crystal & space group & method & result \\
\hline
C14H10CuN4O6S2 & P-1 & hybrid DFT (HSE06) & computed direct band gap 3.63 eV \\
ScTi4Se8 & C2 & hybrid DFT (HSE06) & computed direct band gap 0.76 eV \\
Ag2GaTe3 & Cc & r2SCAN+rVV10 & C46 -2.0 GPa \\
LaZnGeBr & R-3m & r2SCAN+rVV10 shifted to the HSE06 gap & refractive index n (λ → ∞) 3.42; high-frequency dielectric constant ε_∞ 11.7; index of refraction at 589 nm 3.96; birefringence Δn at long wavelengths 0.138; birefringence at 589 nm 0.770; lowest photon energy with direct absorption coefficient α_dir ≥ 1 μm⁻¹ 1.32 eV \\
La4CoAg3 & P4/mmm & DFT (r2SCAN) & mean La Bader volume 24.5 Å³; mean Co Bader volume 24.7 Å³; mean Ag Bader volume 29.7 Å³ \\
AgPS & Pnma & DFT (r2SCAN) & ΔE(VB1–VB2) 0.20 eV \\
ScRuB4 & Cmmm & DFT (r2SCAN) & computed bandgap energy 0.00 eV \\
K3TlPd3O8 & C2/m & DFT (r2SCAN) & convex hull distance ΔE_hull 63 meV/atom; cohesive energy per atom 3.58 eV per atom; volumetric mass density 5.72 g/cm3; spin-orbit-corrected formation energy per atom -0.928 eV per atom \\
La5RhAg4 & P4/mmm & DFT (r2SCAN) & avg. Im ε_inter for λ from 800 to 2500 nm 28 \\
Rb2U3MoO12 & C2/m & r2SCAN+U & N_V (300 K) 3.4e+19 per cm³; splitting between the top valence band and the next same-spin band 0.06 eV; energy separation between the spin-up and spin-down valence-band maxima 1.38 eV \\
La2Sn2O7 & Fd-3m & DFT (r2SCAN) & m_e* 0.37 m_e \\
C13H18N2O2S & P-1 & r2SCAN+rVV10 & EFG V_zz (S) 3.95 ×10²¹ V/m²; quadrupole asymmetry parameter for sulfur 0.38; size of the S NMR quadrupolar coupling C_Q 6.63 MHz; highest S NQR frequency 3.39 MHz \\